DFT results

Within rev-vdW-DF2, the elementary step AlCl₄* → AlCl₃* + Cl* at the Al/Rh-terminated (110) surface of RhAl (remark: this method puts whole depositions too far uphill) is found to have a reaction energy with each species adsorbed separately of -0.42 eV.